{"formula": "WSi₂ (tungsten silicide)", "sg": "I4/mmm", "case": "interstitial gold diffusion", "xc": "PBEsol on r²SCAN geometries", "remark": "not checked against measurements", "barrier to migration parallel to the (001) plane [eV]": 1.54, "Em (3D), upper bound [eV]": 3.62}
{"formula": "diffusion of the Ir self-interstitial along the coincidence interface of IrAl(110) with Ta-terminated WC-type TaN(0001)", "case": "matched at 9:16 surface cells, rotated by 5.9°, TaN strained by -0.4% and -4.2%", "xc": "DFT (PBEsol)", "remark": "the same calculation in r2SCAN missed its lab check; an idealized interface; a path might leave an antisite behind; may depend on the cell's width", "migration barrier along [001] [eV]": 1.53, "migration barrier along [11̄0] [eV]": 1.53, "lowest-direction migration energy relative to bulk [eV]": 0.91, "migration barrier in the easiest direction minus the bulk's, plus the segregation energy [eV]": -2.81}
{"formula": "ZrN", "sg": "Fm-3m", "case": "Ru migration by the vacancy mechanism, on N's site, paired with a vacancy of N", "xc": "PBEsol on r²SCAN geometries", "remark": "not checked against measurements; activation energies built on it missed their lab check", "3D migration barrier [eV]": 3.08, "energy of the highest solute–vacancy exchange transition state above the lowest-energy solute–vacancy pair [eV]": 1.77}
{"formula": "Ti₅Si₃ (pentatitanium trisilicide)", "sg": "P6₃/mcm", "case": "interstitial silver diffusion", "xc": "PBEsol on r²SCAN geometries", "remark": "not checked against measurements", "migration energy along [001] [eV]": 0.29, "3D migration barrier [eV]": 3.32, "transition-state solution energy of Ag, highest saddle, vs. elemental bulk Ag [eV]": 2.55, "ΔE (true interstitial − most stable form, on a host atom's site) [eV]": 0.20, "migration barrier for purely interstitial diffusion, without occupying a host lattice site [eV]": 0.09}
{"formula": "GaN (gallium mononitride)", "case": "diffusion of the Zn_Ga-v_Ga complex, path: the lowest for long-range travel within one plane, charge -4", "xc": "DFT (PBEsol)", "remark": "the pair may not be bound; not checked against measurements", "migration barrier [eV]": 2.04}
{"formula": "TiAlN₂", "sg": "I4₁/amd", "case": "interstitial platinum diffusion, ordered phase of the alloy", "xc": "RPBE on r²SCAN geometries", "remark": "not checked against measurements", "migration energy along [100] [eV]": 1.95, "3D migration barrier [eV]": 2.27, "transition-state solution energy of Pt, highest saddle, vs. elemental bulk Pt [eV]": 10.68}
{"formula": "Ti₂AlN", "sg": "P6₃/mmc", "case": "interstitial molybdenum diffusion", "xc": "PBEsol on r²SCAN geometries", "remark": "not checked against measurements", "barrier to migration parallel to the (001) plane [eV]": 0.36, "transition-state solution energy of Mo, highest saddle, vs. elemental bulk Mo [eV]": 3.81}
{"formula": "Al₃Sc (scandium trialuminide)", "sg": "Pm3̄m", "case": "vacancy-assisted chromium migration, substitutional on the Al site, paired with V_Al", "xc": "optB86b-vdW on r²SCAN geometries", "remark": "not checked against measurements; activation energies built on it missed their lab check", "3D migration barrier [eV]": 1.23, "energy of the highest solute–vacancy exchange transition state above the lowest-energy solute–vacancy pair [eV]": 1.23}
{"formula": "NbN (niobium(III) nitride)", "sg": "P6̄m2", "case": "vacancy-assisted cobalt migration, substitutional on the Nb site, paired with V_Nb", "xc": "HSE06 on r²SCAN geometries", "remark": "not checked against measurements; a hybrid on so coarse a k-mesh is unreliable in a metal; activation energies built on it missed their lab check", "barrier to migration parallel to the (001) plane [eV]": 2.14}
{"formula": "Zr (zirconium)", "sg": "P6₃/mmc", "case": "interstitial nickel diffusion", "xc": "PBEsol on r²SCAN geometries", "remark": "not checked against measurements; activation energies built on it missed their lab check", "3D migration barrier [eV]": 0.27}
{"formula": "β-trisilicon tetranitride", "case": "interstitial phosphorus diffusion, path: the lowest for long-range travel along one line, charge +1", "xc": "DD-r²SCAN", "remark": "not checked against measurements", "migration barrier [eV]": 0.25}
{"formula": "Si adatom on the FeB-type TiSi(010) surface with mixed Si/Ti termination", "case": "bulk-truncated surface", "xc": "r2SCAN meta-GGA", "remark": "this method missed its lab check on pure metals' adatoms; this ideal face wouldn't be stable in equilibrium", "migration barrier along [001] [eV]": 1.87, "migration barrier across [001] [eV]": 0.63}